Simulation summary

Formula, Symmetry, System, Method, Remark, Result, experiment
MnVO4, C2/c, -, r²SCAN, -, atomic volume 12 Å3/atom, -
Mn3Co4Ga, Im-3m, -, r²SCAN, -, atomic volume 11 Å3/atom, -
fluorite-type SrCl₂, -, -, r2SCAN+rVV10, -, ρ_calc 3.14 g/cc; cohesive energy (E_coh) 4.45 eV atom⁻¹, "density = 3.052 g/cm³ (cubic, 298 K), cohesive energy = 302.7 kcal/mol, or 4.375 eV per atom (298 K)"
Y4SiC2, Cmcm, (001) surface, r2SCAN+rVV10, -, work function Φ 3.0 eV, -
tetragonal AlGaBaSe₄, "P4/nbm, tetragonal", -, evGW0, -, theoretical energy band gap 3.8 eV, -
spinel Sc₂ZnO₄, -, -, HSEsol, -, theoretical lowest direct bandgap 4.88 eV; ρ_calc 4.48 g/cc; signed distance to the hull of all other phases (positive above) 40 meV/atom, -
monoclinic Pt₂CuS₄, "P2/m, monoclinic", -, HSE, -, atomic volume 18 Å3/atom, -
Fe2P-type Pt₂Ge, "P6̄2m, hexagonal", (112̄1) surface, "BEEF-vdW, on RPBE's structures", -, O adsorption energy (BEEF-vdW) 1.32 eV; BEEF-vdW-computed energy of adsorption for CO -1.48 eV; BEEF-vdW adsorption energy of O relative to that of CO 2.80 eV, -
Ti2TaPt5, P4/mmm, "(112) surface, slab: large", "learned potential, on a structure that it relaxed and DFT didn't", -, "OH adsorption energy from a machine learning potential (structure relaxed with that potential, not DFT) -1.828 eV", -
cubic Ga₂Ti₃N, "P4₁32, cubic", -, r²SCAN, -, incompressibility 170 GPa, -
tetragonal Pt₄Zr₃Sb₄, "I4̄2m, tetragonal", -, r²SCAN, -, ρ_calc 10.02 g/cc; signed distance to the hull of all other phases (positive above) -111 meV/atom; cohesive energy (E_coh) 5.55 eV atom⁻¹, -
orthorhombic Ni₄Co₃Zr₂, "Fmmm, orthorhombic", (001) surface, r²SCAN, -, γ_surf 2.2 J/m2, -
hexagonal Sn₄MnTi, "P6₂22, hexagonal", -, r²SCAN, -, energy cost of the most favourable interchange of two atoms of different species 0.44 eV, -
trigonal ordered Mg₀.₈Hg₀.₂Se, "P3m1, trigonal", -, r2SCAN+rVV10, -, ρ_calc 4.32 g/cc; signed distance to the hull of all other phases (positive above) 27 meV/atom; cohesive energy (E_coh) 3.35 eV atom⁻¹, -
monoclinic PdBe₃₅Se₃₆, "Cm, monoclinic", -, r²SCAN, -, shear modulus 39 GPa; Young's modulus 95 GPa, -
spinel Sc₂CdS₄, -, -, r²SCAN, -, theoretical energy band gap 1.4 eV, "optical gap = 2.3 eV (spinel, optical absorption)"
orthorhombic Ti₄BaO₉, "Pmmn, orthorhombic", point defect Asᵢ, "r2SCAN, against HSE06's band edges", -, donor ionization energy 0.84 eV; acceptor level above the VBM 3.59 eV; deepest defect level measured from the nearest band edge 2.13 eV, -
V16Se15Cl, Fmm2, -, r²SCAN, -, theoretical energy band gap 0.0 eV, -
double perovskite Ba₂NaIO₆, -, -, r2SCAN+rVV10, -, atomic volume 14 Å3/atom, -
Co2Pd, I4/mmm, -, r²SCAN, -, atomic volume 12 Å3/atom, -
ilmenite CdSnO3, R-3, (0001) surface, "HSE06, as a correction to r2SCAN", -, HSE06 electron affinity 4.27 eV; ionization energy of the lowest-energy surface (HSE06) 7.11 eV, -
orthorhombic RhErP, "Pnma, orthorhombic", -, r²SCAN, -, atomic volume 17 Å3/atom, -
monoclinic Hf₅ScN₆, "C2/m, monoclinic", dilute limit of P doping, r²SCAN, -, E_sol(P_N) 0.09 eV; N-site substitutional solution enthalpy of P at solute saturation 2.59 eV; P_N defect relaxation volume ΔV_rel 12.2 Å3, -
monoclinic Nb₃K₂F₉, "C2/m, monoclinic", -, HSE, -, theoretical energy band gap 2.2 eV, -
rhombohedral Cu₆Ge, "R3̄m, rhombohedral", (101̄0) surface, r²SCAN, -, work function Φ 4.7 eV, -
Zn₂SiO₄ phase II, -, -, r²SCAN, -, ρ_calc 4.67 g/cc; signed distance to the hull of all other phases (positive above) 16 meV/atom; cohesive energy (E_coh) 4.96 eV atom⁻¹, "Zn2SiO4 (willemite, R-3): density = 4 g/cm³"
Ba2CdAs2, Cmc21, temperature: 300, "Boltzmann equation in PET-MAD, on a structure that the potential relaxed and DFT didn't", -, "mean lattice thermal conductivity κ_L at 300 K (BTE, machine learning potential) 1.16 W m-1 K-1; highest principal lattice thermal conductivity at 300 K from the Peierls–Boltzmann equation with a machine-learned force field 1.60 W m-1 K-1; lowest directional lattice thermal conductivity at 300 K from the Boltzmann transport equation with a machine-learning interatomic potential 0.80 W m-1 K-1; ratio of maximum to minimum directional lattice thermal conductivity at 300 K from the Boltzmann transport equation with a machine learning interatomic potential 2.00; κ_L,avg (300 K, isotopically pure, BTE, MLIP) 1.16 W m-1 K-1; average fractional linewidth Γ/ω at T = 300 K from the phonon BTE with an ML potential 2.70 %", -
CrSbO4, Cmmm, -, r2SCAN+U, -, incompressibility 222 GPa, -
tetragonal AuPdDySi₂, "I4̄m2, tetragonal", -, r²SCAN, -, shear modulus 58 GPa; Young's modulus 153 GPa, -
orthorhombic Nb₈SrO₁₄, "Pbam, orthorhombic", -, GGA-PBEsol, -, shear modulus 104 GPa; Young's modulus 262 GPa, -
orthorhombic Ba₂GeN, "Pnma, orthorhombic", -, r2SCAN+rVV10, the magnetic order is undecided, maximum magnetic moment on an individual atom 0.07 μB; magnetisation μ_0M 0.04 T; Fermi-level spin polarization magnitude 20 %, -
orthorhombic In₃Hg₃Zr₂, "Pmmm, orthorhombic", -, r2SCAN+rVV10, -, theoretical energy band gap 0.0 eV, -